* H2YGaO4 (No. 6): PET-MAD-S 1.6 (machine-learned potential) average volume per atom 9.6 Å3/atom